Simulation summary

Compound & Space group & Case & Theory & Remark & Result \\
\hline
TiVCo$_{2}$SnBi(112) & No. 115 & no spin & r²SCAN & - & surface energy 1.81 J/m² \\
AlGeS & No. 166 & - & r²SCAN+D4 & - & bulk modulus 40 GPa \\
PrOs$_{2}$B$_{2}$ & No. 70 & - & r²SCAN & 4f moments left out & net magnetic moment 0.00 μB per atom \\
Mn2CoSn & Imm2 & - & r²SCAN & - & formation energy -0.03 eV per atom \\